DFT results

According to LAK on r²SCAN geometries, an H atom (neighbours In at 2.09 Å (which has 5 O), In at 2.18 Å (5 O), In at 2.18 Å (5 O); nearest O at 2.39 and 2.59 Å) at an O vacancy holding two H (charge 0; as two H on metals; the missing O was bonded to 3 In and 1 Ga; nearest metals In at 2.2 Å, In at 2.2 Å, In at 2.2 Å, Ga at 2.3 Å and In at 3.1 Å) in a-InGaZnO (In:Ga:Zn = 4:1:1) (remark: such values missed their lab check, which had only other elements; a learned potential made the glass) has a ²H quadrupolar coupling constant (C_Q) of -0.017 MHz and an EFG tensor asymmetry of 0.76. According to HSE06, a Cu-for-Zr substitution (CuZr) in ordered Hf$_{0.5}$Zr$_{0.5}$O$_2$ (P$\bar{1}$) (chemically ordered alloy) (remark: less sure for a partly filled d or f shell; the host's gap may be too narrow; this method missed its lab check) has an ε(1+/1−) − E$_v$ of 1.05 eV, an E$_c$ − ε(1+/1−) of 4.40 eV, an ε(1−/2−) − E$_v$ of 1.43 eV, an E$_c$ − ε(1−/2−) of 4.02 eV, an ε(2−/3−) − E$_v$ of 4.31 eV and an E$_c$ − ε(2−/3−) of 1.14 eV. At the LDA level, perovskite SrTiO3 with 4 Ca for Sr in 8 formula units (one quasi-random cell, (111) film at 0% biaxial strain, space group P1, pseudocubic axes a ≤ b ≤ c) (remark: not checked against measurements; the perovskite cell's tilts and polarity may come from its cation order; the cell is polar, so this may be a frozen ferroelectric's response; omits the quantum motion that keeps real SrTiO3 non-polar; includes local shifts around the defects) shows a polarization estimated from nominal ionic charges of 25.0 μC/cm². At the ωB97M-V/SMD//B3LYP-D4 level, the oxidation of the Si-Si linkage in Si(SiH$_3$)(OH)$_2$-SiH$_3$ (a molecular model of silicon) in aqueous media with H$_2$O$_2$ as the oxidant (microsolvated by 3 additional H2O, c(etchant) = 1 mol/L, oxidation in multiple steps) (remark: this method missed its lab check) shows an electronic energy ΔE of the prereaction complex referenced to the free reactants of -43.0 kJ mol⁻¹, an electronic energy of the first transition state (Si–O bond formation with hydrogen transfer) with respect to the isolated reactants of 13.3 kJ mol⁻¹, an electronic energy of formation of the first intermediate (adduct) from the isolated reactants of 12.2 kJ mol⁻¹, an electronic energy of the second saddle point (H transfer) relative to the separated-reactant asymptote of 23.4 kJ mol⁻¹, an INT2 (adduct) electronic energy relative to infinitely separated reactants of -8.3 kJ mol⁻¹ and an electronic energy of the third transition state relative to the separated reactants (Si-O forms, Si-Si breaks, O-O breaks and 3 H transfers) of 31.7 kJ/mol. According to r²SCAN+rVV10, atomic N adsorbed on fluorinated monoclinic ZrO2(-111), with 18.0 F per nm² (adsorbate density 0.75 nm^-2) (remark: distant slab atoms move, so it may depend on the cell's size; the surface is metastable, as it has a lower form; a bond of the surface opens) has a slab deformation energy of 2.30 eV, an interaction energy between the deformed adsorbate and the deformed surface of -3.02 eV, a ΔE$_c$,nl on adsorption (nonlocal dispersion term) of -0.01 eV, a ZPE change on adsorption of 0.11 eV and a highest harmonic wavenumber of the adsorbate of 1152 1/cm. According to r2SCAN, an In atom (bonded to 5 O; 3.31 Å from the defect) at an O vacancy (charge +2; the missing O was bonded to 1 In and 2 Ga; nearest metals In at 2.1 Å, Ga at 2.6 Å, Ga at 2.6 Å, In at 3.3 Å and Zn at 3.4 Å) in low-density a-InGaZnO$_4$ (ρ = 5.53 g/cm³) (remark: such values missed their lab check, which had only other elements; a learned potential made the glass) has a QCC C_Q for In-115 of 328 MHz and an EFG tensor asymmetry of 0.35. According to r²SCAN+rVV10, rutile TiO$_2$ with 1 Ti replaced by Si in a supercell of 8 formula units ((110) film biaxially strained by 0%, space group C2/m, indexed on the ideal rutile cell with a ≤ b) (remark: this method missed its lab check; for one orientation of the dopants; r2SCAN+rVV10 missed a lab check of how strain shifts anatase's soft mode; undoped rutile TiO2 comes out much too soft) has an a-axis soft-mode frequency of 171 1/cm, a soft-mode frequency ω$_s$ in the b direction of 171 1/cm, a soft-mode frequency (E ∥ c) of 125 1/cm, a soft-mode share of the a-axis lattice permittivity of 0.24, a ratio of the soft-mode dielectric strength to the ionic permittivity along b of 0.24 and a relative contribution of the soft mode to the lattice dielectric constant along c of 0.37. At the r2SCAN level, an In atom (bonded to 6 O at 2.06 to 2.63 Å) in a-InGaZnO (In:Ga:Zn = 3:1:2) (pristine structure from quench run 6) (remark: such values missed their lab check, which had only other elements; a learned potential made the glass) shows a QCC C_Q for In-115 of 280 MHz and an EFG tensor asymmetry of 0.45. At the HSE06-D3(BJ)//r²SCAN+rVV10 level, the reaction [C6H6N]* + Ru(tmm)(CO)3 → [C6H6N]Ru(tmm)(CO)2* + CO (Ru(tmm)(CO)3 = tricarbonyl(trimethylenemethane)ruthenium) at a full inhibitor layer of aniline (bound by aniline + OH* → C6H6N* + H2O; 2.7 per nm²), less one molecule per cell, on non-crystalline TiO$_2$ with 4.1 surface OH groups per square nanometer (1.46 nm² surface unit cell) (remark: not checked against measurements; from a constrained structure, not a true saddle; one patch of a glass that a learned potential made) shows an apparent activation energy relative to the separated reactants of 1.28 eV and an E$_{TS}$ − E$_{IS}$, with the adsorbed state as initial state (IS) of 2.13 eV. At the TASK on r²SCAN geometries level, 7.6×10²⁰ cm⁻³ P-doped SiC (polytype 3C, F-43m, C-site dopant fraction 1.56%) (neutral dopants arranged periodically, fixed undoped r2SCAN cell, without spin-orbit interaction) (remark: not checked against measurements) shows a doping-induced valence band edge shift (aligned at the host cores) of -0.007 eV, a retained spectral weight at the valence band maximum (VBM) of 99 %, a P-projected weight of the valence-band edge of 2.2 %, a conduction-band shift ΔE$_c$ relative to the undoped crystal, aligned at the host cores of -0.081 eV, an unfolded spectral weight of the conduction band minimum of 99 % and an atom-projected weight of P at the conduction band edge E$_C$ of 1.8 %. At the CCSD(T)//PBE0-D3(BJ) level, the gas-phase reaction Zn(NEtMe)2 + NH3 → Zn(NH2)(NEtMe) + HNEtMe (remark: not checked against measurements) shows a reaction enthalpy at 298 K of 3.6 kJ mol⁻¹. According to r²SCAN+rVV10//rev-vdW-DF2, the reaction Mo((CH3)3CN)2(N(CH3)2)2(g) + 2 SiCl4(g) + 5 H2(g) → MoSi2(s) + 2 CH3C(CH2)CH3(g) + 2 CH3NCH2(g) + 8 HCl(g) + 2 NH3(g) (remark: this method missed its lab check, putting depositions too far uphill) has an electronic energy of reaction of 7.19 eV, a free energy change of the reaction at 200 °C, 1 bar of each gas of 2.35 eV, a free energy change of the reaction at 300 °C, 1 bar of each gas of 1.37 eV and a free energy change of the reaction at 400 °C, 1 bar of each gas of 0.40 eV.